Computed values

Q: What does PET-MAD-S 1.6 (machine-learned potential) give for ZrTi3Si4 (Pm, monoclinic) (+2.4% isotropic strain within the (100) plane)?
A: The atomic volume is 16 Å³/atom.

Q: What does WC give for Li2Co3SbO8 (R-3m, rhombohedral) (remark: doubtful: it includes the strain energy of another functional's geometry)?
A: The formation energy from the elements is -1.4 eV per atom.

Q: What does PET-OMat-S (machine-learned potential) give for orthorhombic MgSiN2 (Pna21) (-1.2% biaxial strain in the (010) plane)?
A: The atomic volume is 11 Å³/atom.

Task: estimate the DFT-PBEsol result for TiGe (Fm-3m) (on the lattice of ZrGe).
Answer: average DOS within approximately ±0.2 eV of the Fermi level 0.361 states/eV per atom and mean magnitude of the group velocity on the Fermi surface 3.300 10⁵ m/s